Calculations on the gas-phase abstraction ScBr3 + H → ScBr2 + HBr with ωB97M-V//ωB97X-D3(BJ) (remark: this method missed its lab check on activation energies; the saddle lies below the separated products) yield a H(TS) − H(separated reactants) at 298 K on the doublet (S = 1/2) surface of -1.7 kJ/mol. Calculations on the gas-phase conversion of Ga(C2H5)3 to Ga(C2H5)2I via protonolysis by HI with release of C2H6 with ωB97M-V//ωB97X-D3(BJ) (remark: this method missed its lab check on activation energies) yield a ΔH‡(298 K) relative to separated reactants on the singlet surface of 8.9 kJ/mol. Calculations on the insertion channel of the gas-phase SiH2 + SiCl(CH3)3 reaction leading to CH3Si(CH3)2SiH2Cl with PW6B95-D3(BJ)//ωB97X-D3(BJ) (remark: the same calculation in ωB97M-V missed its lab check on activation energies) yield a ΔH‡(298 K) relative to separated reactants on the singlet surface of -21.8 kJ/mol. Calculations on the gas-phase reaction MoCp(allyl)(CO)2 + NH3 → MoCp(NH2)(CO)2 + propene with ωB97M(2)//PBE0-D3(BJ) (remark: not checked against measurements; the barrier from the reactants' complex may be much higher) yield an enthalpy of activation at 298 K (one step, relative to separated reactants) of 129.9 kJ/mol. With ωB97M-V//ωB97X-D3(BJ), we obtain for the gas-phase abstraction Ir(acac)(cod) + OH → Ir(cyclo[CH2CH2CHCHCH2CHCHCH])(acac) + H2O (acac: acetylacetonate, cod: 1,5-cyclooctadiene) (remark: this method missed its lab check on activation energies) a H(TS) − H(separated reactants) at 298 K on the doublet (S = 1/2) surface of -16.3 kJ/mol. With ωB97M-V//ωB97X-D3(BJ), we obtain for the gas-phase oxidative addition MoCp2 + CH4 → MoH(CH3)Cp2 (remark: this method missed its lab check on activation energies) a Δ‡H at 298 K (triplet PES, referenced to separated reactants) of 165.5 kJ/mol. Calculations on the gas-phase reaction TeHEt → TeH2 + C2H4 with PBE0-D3(BJ) (remark: not checked against measurements) yield a ΔH‡ (298 K), one step of 206.2 kJ/mol and a one-step entropy change on activation at 298 K and 1 bar of 26 J/(mol K). With ωB97M-V//PBE0-D3(BJ), we obtain for the gas-phase reaction ZrH4 + NH3 → ZrH3(NH2) + H2 (remark: not checked against measurements; the reactants first form a complex; the barrier from the reactants' complex may be much higher) an enthalpy of activation at 298 K (one step, relative to separated reactants) of -21.4 kJ/mol, a single-step activation free energy from separated reactants at 298 K and 1 bar of 14 kJ/mol, a single-step activation free energy from separated reactants at 500 K and 1 bar of 39 kJ/mol and a single-step activation free energy from separated reactants at 700 K and 1 bar of 63 kJ/mol. With CCSD(T)//ωB97X-D3(BJ), we obtain for the gas-phase conversion of WOF4 to WO(NH2NH)F3 via protonolysis by N2H4 with release of HF (remark: the same calculation in ωB97M-V missed its lab check on activation energies; the saddle lies below the separated products; its basis overbinds saddles with such heavy atoms, so the barrier is probably too low) a ΔH‡(298 K) relative to separated reactants on the singlet surface of -1.4 kJ/mol. Calculations on the gas-phase reaction Si(CH3)2(N(CH3)2)2 + cyclo[NHSiH2NHSiH2] → Si(CH3)2(N(CH3)2)(NHSiH2NHSiH2N(CH3)2) (second reactant: a molecular model of a silazane ring of two Si; surface modeled: silicon nitride) with PW6B95-D3(BJ)//ωB97X-D3(BJ) (remark: not checked against measurements; a structure keeps a stray imaginary mode) yield a ΔH‡(298 K) relative to separated reactants on the singlet surface of 39.8 kJ/mol. With ωB97M-V//ωB97X-D3(BJ), we obtain for the gas-phase abstraction SiH4 + O → SiH3 + OH (remark: this method missed its lab check on activation energies; a structure keeps a stray imaginary mode) a Δ‡H at 298 K (triplet PES, referenced to separated reactants) of 1.7 kJ/mol. Calculations on the formation of Ru(CH2CHCHCH2)(SiH2Cl)Cl(CO)2 from Ru(CH2CHCHCH2)(CO)2 and SiH2Cl2 by gas-phase oxidative addition with ωB97M-V//ωB97X-D3(BJ) (remark: this method missed its lab check on activation energies) yield a ΔH‡(298 K) relative to separated reactants on the singlet surface of -16.4 kJ/mol. Calculations on the gas-phase reaction Si(CH3)2(N(CH3)2)2 + SiF(OH)(OSiH3)2 → Si(CH3)2(N(CH3)2)(OSiF(OSiH3)2) + HN(CH3)2 (second reactant: a molecular model of a silanol beside a fluoride; surface modeled: silica) with PW6B95-D3(BJ)//ωB97X-D3(BJ) (remark: not checked against measurements; part of the path wasn't followed, so the barrier may be higher) yield a ΔH‡(298 K) relative to separated reactants on the singlet surface of 12.6 kJ/mol. Calculations on the gas-phase reaction IrCl(PF3)2 + H2 → IrH(PF3)2 + HCl with ωB97M-V//PBE0-D3(BJ) (remark: not checked against measurements; the saddle lies below the separated products; oxidative addition wasn't searched) yield an enthalpy of activation at 298 K (one step, relative to separated reactants) of 26.9 kJ/mol, a single-step activation free energy from separated reactants at 298 K and 1 bar of 59 kJ/mol, a single-step activation free energy from separated reactants at 500 K and 1 bar of 81 kJ/mol and a single-step activation free energy from separated reactants at 700 K and 1 bar of 103 kJ/mol. With PBE0-D3(BJ), we obtain for the gas-phase reaction Zr(nPr)Cl3 → ZrHCl3 + propene (remark: not checked against measurements; the saddle lies below the separated products) a ΔH‡ (298 K), one step of 109.0 kJ/mol and a one-step entropy change on activation at 298 K and 1 bar of -12 J/(mol K). Calculations on gas-phase silyl group transfer between ZnCl2 and SiH2Cl2 producing Zn(SiHCl2)Cl and HCl with CCSD(T)//ωB97X-D3(BJ) (remark: not checked against measurements; its basis overbinds saddles with such heavy atoms, so the barrier is probably too low) yield a ΔH‡(298 K) relative to separated reactants on the singlet surface of 171.8 kJ/mol. With rev-vdW-DF2//PBE0-D3(BJ), we obtain for the gas-phase reaction W((CH3)3CN)2(N(CH3)2)2 → WH((CH3)3CN)2(N(CH3)2) + CH3NCH2 (remark: the same calculation in ωB97M-V missed its lab check on main-group barriers) an enthalpy of activation at 298 K for a single step of 189.9 kJ/mol. With r²SCAN-D4//ωB97X-D3(BJ), we obtain for the protolysis reaction NbCl5(g) + CH3CH(CH3)OH(g) → Nb(CH3CH(CH3)O)Cl4(g) + HCl(g) (remark: the same calculation in ωB97M-V missed its lab check on activation energies) a ΔH‡(298 K) relative to separated reactants on the singlet surface of -23.1 kJ/mol. Calculations on the gas-phase reaction TeH(SH) → Te + H2S with r²SCAN-D4//PBE0-D3(BJ) (remark: not checked against measurements; the products need a change of spin) yield a ΔH‡ (298 K), one step of 126.9 kJ/mol. Calculations on the gas-phase conversion of TiF4 to Ti(HCOO)F3 via protonolysis by HCOOH with release of HF with ωB97M-V//ωB97X-D3(BJ) (remark: this method missed its lab check on activation energies; the saddle lies below the separated products) yield a ΔH‡(298 K) relative to separated reactants on the singlet surface of 25.1 kJ/mol. Calculations on gas-phase silyl group transfer between SiH2Cl2 and SiH4 producing SiH3SiHCl2 and H2 with r²SCAN-D4//ωB97X-D3(BJ) (remark: not checked against measurements) yield a ΔH‡(298 K) relative to separated reactants on the singlet surface of 248.1 kJ/mol. Calculations on the gas-phase reaction TaCl4(OEt) → TaCl4(OH) + C2H4 with ωB97M(2)//PBE0-D3(BJ) (remark: not checked against measurements) yield a ΔH‡ (298 K), one step of 189.6 kJ/mol. Calculations on the gas-phase reaction Si(OCH3)3(CH2CH2CH3) + B(OH)(OSiH3)2 → Si(OCH3)2(CH2CH2CH3)(OB(OSiH3)2) + CH3OH (second reactant: a molecular model of boron's hydroxyl; surface modeled: silica) with r²SCAN-D4//ωB97X-D3(BJ) (remark: not checked against measurements) yield a ΔH‡(298 K) relative to separated reactants on the singlet surface of 74.3 kJ/mol. Calculations on the gas-phase reaction Ge(dmamp)2 + NH3 → Ge(NH2)(dmamp) + Hdmamp (dmamp: 1-dimethylamino-2-methyl-2-propoxo) with ωB97M(2)//PBE0-D3(BJ) (remark: not checked against measurements; the barrier from the reactants' complex may be much higher) yield an enthalpy of activation at 298 K (one step, relative to separated reactants) of 96.4 kJ/mol.